First-principles data

Calculations on a surface Al atom (bonded to 6 Ni and 2 Al, and to N of the adsorbate; 0.6 Å above the adsorbate-free surface's top heavy atom) beside intact adsorbed HfCp(NMe2)3 on clean NiAl(110) slab (areal coverage of 1.08 per square nanometer) with r²SCAN+rVV10 yield a length of the shortest aluminum–nickel bond of 2.53 Å, a longest Al–Ni bond length of 3.01 Å, a minimum Al–Al bond length of 2.87 Å, a d_max(Al–Al) of 2.95 Å and an aluminum–nitrogen bond distance to the adsorbate of 2.09 Å.